HSE06 predicts that monoclinic ordered In₁.₅Ga₀.₅SSe₂ (space group Cm) has a theoretical band gap of 2.3 eV.